Computed values

| Compound | Space group | System | Theory | Atomic volume [Å^3/atom] |
|---|---|---|---|---|
| ScVAl2Sb2 | F222 | - | LDA | 18.4 |
| In2AlGaAs4 | Pm | 2 + 2 superlattice | MACE-MPA-0 (machine-learned potential) | 26.6 |